Q: What does DFT (r2SCAN) give for monoclinic Sc7O2N5 [No. 12]?
A: The minimum plasma frequency over polarization directions is 4.47 eV, the ratio of the second-largest to the largest principal plasma energy is 0.94, the solar-weighted absorptance of a planar surface is 45 %, the visible light transmittance of a film 10 nm thick is 95 %, the plasmonic FOM (−Re ε/Im ε) at 633 nm is 0.55 and the reflectivity R(λ = 633 nm) is 34 %.

Q: What does r2SCAN+rVV10 give for hexagonal TlMo3Te3 [No. 176]?
A: The magnetization M is 0.00 μB/atom.

Q: What does hybrid DFT (HSE06) give for RbBa2SiO4F [I4/mcm]?
A: The calculated direct gap Eg^dir is 6.24 eV.

Q: What does r2SCAN+D4 give for a (110)-oriented monoclinic BiScTe3 surface [No. 15]?
A: The specific surface energy is 0.32 J/m2.

Q: What does strained cells' stresses (r2SCAN+rVV10) give for cubic PtGeTe [No. 198] (temperature: 300, bands: hse06, carriers: holes, doping: 19)?
A: The longitudinal (P-wave) modulus fed into AMSET is 229 GPa.

Task: estimate the AMSET without the carriers' screening of phonons (r2SCAN's bands fitted to HSE06's, with spin-orbit coupling) result for InAl3Sb4 [I-42m] (temperature: 600, bands: hse06, carriers: electrons, doping: 19).
Answer: polar optical phonon scattering rate of electrons in the pure crystal at 600 K 23.5 per ps and Seebeck coefficient calculated with AMSET at 600 K and an electron concentration of 10¹⁹ cm⁻³ -375 μV/K

Q: What does DFT (r2SCAN) give for tetragonal Cs2K2PdPtC4 [No. 92] (temperature: 300)?
A: The c-axis lattice thermal conductivity at 300 K from the Boltzmann transport equation with r2SCAN is 0.42 W/m·K.

Task: estimate the DFT (r2SCAN) result for Fe3Co9Si3B [I4mm].
Answer: average volume per atom 10.4 A^3/atom

Task: estimate the DFT-PBEsol result for Mg5Sn3(CN2)2N6 [R-3m].
Answer: D_calc 4.86 g/cm^3 and formation energy with respect to competing phases 28 meV atom⁻¹

Task: estimate the DFT-PBEsol result for a (110)-oriented cubic Ta6InSb surface [No. 200].
Answer: specific surface energy 2.25 J/m2

Task: estimate the hybrid DFT (HSE06) result for Ca3Sb2 [P-3m1].
Answer: calculated bandgap energy 1.45 eV

Task: estimate the DFT (r2SCAN) result for a (001)-oriented tetragonal Ag2ZnSiTe4 surface [No. 82] (remark: may be polar).
Answer: specific surface energy 0.42 J/m2

Q: What does r2SCAN+rVV10 give for rhombohedral ZnAlPSe [No. 160]?
A: The D_calc is 3.94 g/cm^3, the formation energy with respect to competing phases is 8 meV atom⁻¹ and the crystal binding energy relative to isolated atoms is 3.69 eV/atom.

Task: estimate the r2SCANh result for tetragonal Hg2SnSiP4 [No. 82].
Answer: magnetization M 0.00 μB/atom

Task: estimate the DFT (r2SCAN) result for hexagonal PbLaBi3Si3O13 [No. 173].
Answer: average volume per atom 14.2 A^3/atom

Task: estimate the r2SCAN with the gap of HSE06, with independent particles result for trigonal SrMg2N2 [No. 164].
Answer: Im(ñ) of the film at 193 nm 1.26 and index of refraction of the film at 193 nm 2.31

Task: estimate the hybrid DFT (HSE06) result for stishovite (silicon dioxide).
Answer: optical permittivity ε_opt 3.23, wavenumber of the lowest optical phonon at the Γ point 233 1/cm and maximum zone-center phonon frequency with LO-TO splitting 1074 1/cm
Experiment gives SiO2 (amorphous) an electronic permittivity of 2.13 (293 K, square of refractive index).

Task: estimate the DFT (r2SCAN) result for orthorhombic TlBa2LaTi4O12 [No. 38].
Answer: D_calc 6.46 g/cm^3 and crystal binding energy relative to isolated atoms 6.37 eV/atom

Task: estimate the MS2 result for SrYAlTiO6 [Pc].
Answer: formation energy per atom -3.33 eV/atom

Q: What does r2SCAN+U give for monoclinic WMoO4 [No. 13]?
A: The largest atomic magnetic moment is 1.75 μ_B and the spontaneous magnetization is 0.00 T.

Q: What does hybrid DFT (HSE06) give for monoclinic CdAlGe3Si3AsS [No. 8]?
A: The calculated direct gap Eg^dir is 1.66 eV.

Q: What does hybrid DFT (HSE06) give for rhombohedral ScBN2 [No. 166]?
A: The formation energy per atom is -1.45 eV/atom.

Q: What does r2SCAN+U give for orthorhombic Cu3O2 [No. 65] (temperature: 300) (remark: without scattering by spins)?
A: The maximum directional κL at 300 K from the r2SCAN+U phonon Boltzmann transport equation is 15.10 W/m·K, the directionally averaged isotopically pure lattice thermal conductivity κ_lat at 300 K from the Boltzmann transport equation with r²SCAN+U is 9.96 W/m·K, the κph,a (300 K, r2SCAN+U BTE) is 7.36 W/m·K, the κ_lat,b (300 K, BTE, r²SCAN+U) is 6.92 W/m·K and the κph ∥ c (300 K, BTE, r2SCAN with Hubbard U) is 15.10 W/m·K.

Task: estimate the DFT (r2SCAN) result for cubic aluminium [No. 217] (nonmagnetic calculation).
Answer: D_calc 2.74 g/cm^3, crystal binding energy relative to isolated atoms 3.53 eV/atom and electronic DOS g(EF) 0.35 per eV per atom
In experiments on Al (Fm-3m), the density is 2.69 g/cm³ (298 K, pure) and the cohesive energy is 75 kcal/mol (298 K).

Q: What does DFT (r2SCAN) give for the (110) surface of AlTi4N5 [I4/mmm]?
A: The specific surface energy is 1.46 J/m2.

Q: What does DFT (r2SCAN) give for orthorhombic TaW3B4 [No. 44]?
A: The formation energy per atom is -0.51 eV/atom.

Task: estimate the the bands' velocities (r2SCAN, with PBEsol's spin-orbit correction) result for Pt2TeSe2 [R-3m] (spin-orbit: if heavy).
Answer: ħω_p (r2SCAN, incl. any SOC correction) 2.36 eV

Q: What does r2SCAN+rVV10 give for cubic Sc8Sb7Te [No. 225]?
A: The magnetization M is 0.00 μB/atom.

Q: What does r2SCAN+U give for monoclinic Li2NiHfO4 [No. 10]?
A: The average volume per atom is 9.8 A^3/atom.

Q: What does harmonic phonons in HSE06 (as a correction to r2SCAN's) give for SrSc2O4 [Pnma] (element: Sr)?
A: The HSE06 rms displacement of Sr along one axis at 0 K is 0.0373 angstrom and the HSE06 rms displacement of Sr along one axis at 298 K is 0.07 angstrom.

Task: estimate the perturbation theory (r2SCAN) result for orthorhombic GaSbTe [No. 62] (temperature: 600, bands: hse06, carriers: electrons, doping: 19).
Answer: ε∞ (AMSET input) 11.7

Task: estimate the hybrid DFT (HSE06) result for GeSiO(PO4)2 [P1].
Answer: calculated direct gap Eg^dir 7.09 eV